rock-salt scandium monoantimonide (space group Fm-3m, cubic); DFT (r2SCAN); mean linear thermal expansion at 300 K in the full quasi-harmonic approximation by r2SCAN: 11.4 10⁻⁶/K; share of the positive part of the expansion at 300 K that modes with a negative Grüneisen parameter cancel, by r2SCAN: 1 %
NaNbO2 (space group P63/mmc); r²SCAN+rVV10; mean linear thermal expansion at 300 K in the full quasi-harmonic approximation by r2SCAN: 9.2 10⁻⁶/K; share of the positive part of the expansion at 300 K that modes with a negative Grüneisen parameter cancel, by r2SCAN: 0.00 %; lowest thermal expansion in any direction at 300 K by r2SCAN: 6.5 10⁻⁶/K; highest thermal expansion in any direction at 300 K by r2SCAN: 13.6 10⁻⁶/K
B20 manganese monogermanide; DFT (r2SCAN); mean linear thermal expansion at 300 K in the full quasi-harmonic approximation by r2SCAN: 32.5 10⁻⁶/K; share of the positive part of the expansion at 300 K that modes with a negative Grüneisen parameter cancel, by r2SCAN: 0.00 %
CdAsP (space group I212121, orthorhombic); DFT (r2SCAN); mean linear thermal expansion at 300 K in the full quasi-harmonic approximation by r2SCAN: 8.9 10⁻⁶/K; share of the positive part of the expansion at 300 K that modes with a negative Grüneisen parameter cancel, by r2SCAN: 7 %; lowest thermal expansion in any direction at 300 K by r2SCAN: 3.6 10⁻⁶/K; highest thermal expansion in any direction at 300 K by r2SCAN: 14.2 10⁻⁶/K